Simulation summary

[DFT (PBEsol)] Cs2MnF6 [P-3m1], +2% biaxial strain in the (0001) plane (remark: doubtful): largest Cs–ligand distance in the first coordination shell = 3.204 angstrom, (0001) out-of-plane strain = -1.730 %
[hybrid DFT (HSE06)] Cs2UO4 (cesium uranate) [Cmmm], +3% [100] uniaxial strain: largest Cs–ligand distance in the first coordination shell = 3.122 angstrom, mean lateral strain ε_lat = -0.860 %
[hybrid DFT (HSE06)] Cs2K2Zn4Sb3P [Cm], +2.4% [001] uniaxial strain: largest Cs–ligand distance in the first coordination shell = 4.598 angstrom, mean lateral strain ε_lat = -0.418 %
[hybrid DFT (HSE06)] Cs3Tl2GaO6 [C2/m], -0.75% biaxial strain in the (010) plane: largest Cs–ligand distance in the first coordination shell = 3.471 angstrom, (010) out-of-plane strain = 0.935 %
[DFT (r2SCAN)] Cs2NiRhS4 [P2/c], -2% uniaxial strain along [010]: largest Cs–ligand distance in the first coordination shell = 3.709 angstrom, mean lateral strain ε_lat = 0.483 %
[hybrid DFT (HSE06)] Cs2ZnSi [Cmcm], (001)-plane biaxial strain: -3%: largest Cs–ligand distance in the first coordination shell = 4.305 angstrom, (001) out-of-plane strain = 2.798 %
[DFT (r2SCAN)] Cs4Ca4AsPSb2 [Aem2], P = 3 GPa: largest Cs–ligand distance in the first coordination shell = 4.600 angstrom, ΔV/V = -10.97 %
[hybrid DFT (HSE06)] CsB3S5 [P1], -1.5% [100] uniaxial strain: largest Cs–ligand distance in the first coordination shell = 4.502 angstrom, mean lateral strain ε_lat = 0.433 %
[DFT (r2SCAN)] CsPbI3 (cesium lead iodide) [Cmcm], (001)-plane biaxial strain: +1.6%: largest Cs–ligand distance in the first coordination shell = 4.066 angstrom, (001) out-of-plane strain = -1.128 %
[hybrid DFT (HSE06)] CsAlTe2 [Immm], P = 2 GPa: largest Cs–ligand distance in the first coordination shell = 3.896 angstrom, ΔV/V = -15.23 %
[hybrid DFT (HSE06)] Cs2Rh2NiS4 [Cmme], (001)-plane biaxial strain: -2.4%: largest Cs–ligand distance in the first coordination shell = 4.153 angstrom